[DFT-HSE06] HfO2/SiO2 on Si(110), O atom (bonded to 1 H at 0.96 Å and 2 Hf at 2.00 to 2.33 Å; bonded to the added H; 2.9 Å into the amorphous HfO2 from the SiO2/HfO2 interface nearest the channel's lower face) at interstitial H (charge +1; 2.4 Å into the amorphous HfO2 from the SiO2/HfO2 interface nearest the channel's lower face) in a stack (remark: one small model of the interface): ground-state IAO charge of O = -0.75 e
[DFT-HSE06] amorphous SiO2 on amorphous InGaZnO4 (model 2), O atom (bonded to 2 Ga at 1.88 to 1.89 Å, 1 Zn at 2.04 Å and 1 In at 2.21 Å; 2.6 Å from the defect's centre; 2.2 Å into the amorphous InGaZnO4 from the interface) at an O vacancy with added F (charge +1; 4.0 Å into the amorphous InGaZnO4 from the interface) in a stack (remark: one small model of the interface; includes a wider rearrangement of the stack; atoms move off their sites): ground-state IAO charge of O = -0.90 e
[DFT-HSE06] Si(001)/SiO2/Hf0.5Zr0.5O2 stack, O atom (bonded to 1 Si at 1.63 Å, 1 Hf at 2.07 Å and 1 Zr at 2.29 Å; 2.3 Å from the defect's centre; 0.3 Å into the amorphous SiO2 from the SiO2/Hf0.5Zr0.5O2 interface nearest the channel's lower face) at an O vacancy (charge 0; 0.1 Å into the amorphous SiO2 from the SiO2/Hf0.5Zr0.5O2 interface nearest the channel's lower face) in a stack (remark: one small model of the interface): ground-state IAO charge of O = -0.84 e
[DFT-HSE06] amorphous InGaZn4O7 capped with amorphous Al2O3, O atom (bonded to 3 Al at 1.92 to 2.09 Å and 1 In at 2.04 Å; bonded to the added In; 1.9 Å into the amorphous Al2O3 from the interface) at In on Al's site (charge 0; 2.1 Å into the amorphous Al2O3 from the interface) in a stack (remark: one small model of the interface): ground-state IAO charge of O = -0.85 e
[DFT-HSE06] Al2O3 on (0001) 4H-SiC, O atom (bonded to 3 Al at 1.76 to 1.89 Å; 3.9 Å from the defect's centre; 4.3 Å into the amorphous Al2O3 from the interface at the C face (000-1) of 4H-SiC) at an O vacancy (charge 0; 2.1 Å into the amorphous Al2O3 from the interface at the C face (000-1) of 4H-SiC) in a stack (remark: one small model of the interface): ground-state IAO charge of O = -0.90 e
[DFT-HSE06] HfO2/SiO2 on Si0.75Ge0.25(001) pseudomorphically strained to Si, O atom (bonded to 2 Si at 1.61 to 1.65 Å with an angle of 143°; 4.2 Å from the defect's centre; 0.6 Å into the amorphous SiO2 from the Si0.75Ge0.25/SiO2 interface at the channel's upper face) at a Si vacancy with added H (charge -1; 2.6 Å into the Si0.75Ge0.25 from the Si0.75Ge0.25/SiO2 interface at the channel's upper face) in a stack (remark: one small model of the interface; the alloy is an ordered stand-in): ground-state IAO charge of O = -0.91 e
[DFT-HSE06] SiO2 on relaxed Si0.25Ge0.75(001), O atom (bonded to 2 Si at 1.60 to 1.66 Å with an angle of 134°; 3.4 Å from the defect's centre; 1.5 Å into the amorphous SiO2 from the interface) at a Ge dangling bond (backed by two Ge and one Si) (charge -1; 0.3 Å into the Si0.25Ge0.75 from the interface) in a stack (remark: one small model of the interface; the alloy is an ordered stand-in): ground-state IAO charge of O = -0.92 e
[DFT-HSE06] amorphous ZrO2 on amorphous Al2O3, O atom (bonded to 3 Zr at 1.99 to 2.24 Å; 2.4 Å from the defect's centre; 0.7 Å into the amorphous ZrO2 from the interface) at an O vacancy (charge -1; spin moment 1 μB; 1.9 Å into the amorphous ZrO2 from the interface) in a stack (remark: one small model of the interface): ground-state IAO charge of O = -0.75 e
[DFT-HSE06] SiO2 on Si0.75Ge0.25(001) strained to Si, O atom (bonded to 2 Si at 1.65 to 1.66 Å with an angle of 147°; 2.5 Å from the defect's centre; 1.2 Å into the amorphous SiO2 from the interface) at a Si dangling bond (backed by two Si and one Ge, a model of the Pb1 centre) with added OH (charge 0; 0.2 Å into the amorphous SiO2 from the interface) in a stack (remark: one small model of the interface; the alloy is an ordered stand-in): ground-state IAO charge of O = -0.91 e
[DFT-HSE06] Si(111) with an overlayer of SiO2 (model 2), O atom (bonded to 2 Si at 1.61 to 1.66 Å with an angle of 140°; 3.7 Å from the defect's centre; at the interface) at a Si dangling bond (backed by three Si, a centre of the Pb family) (charge -1; 1.2 Å into the Si from the interface) in a stack (remark: one small model of the interface): ground-state IAO charge of O = -0.90 e
[DFT-HSE06] amorphous InGaZnO4 capped with amorphous Al2O3, O atom (bonded to 1 H at 0.98 Å and 2 In at 2.11 to 2.20 Å; bonded to the added H; 4.1 Å into the amorphous InGaZnO4 from the interface) at C on O's site with added H (charge +7; 2.8 Å into the amorphous InGaZnO4 from the interface) in a stack (remark: one small model of the interface; includes a wider rearrangement of the stack; an unsure alignment; atoms move off their sites): ground-state IAO charge of O = -0.77 e
[DFT-HSE06] amorphous HfO2 on amorphous InGa3Zn2O8, O atom (bonded to 3 Hf at 2.05 to 2.30 Å; 2.6 Å from the defect's centre; 1.7 Å into the amorphous HfO2 from the interface) at an O vacancy (charge +2; 1.1 Å into the amorphous HfO2 from the interface) in a stack (remark: one small model of the interface; includes a wider rearrangement of the stack): ground-state IAO charge of O = -0.82 e